## CeRh$_{3}$B$_{2}$ (P6/mmm)
r²SCAN results
heat of formation: -0.76 eV/atom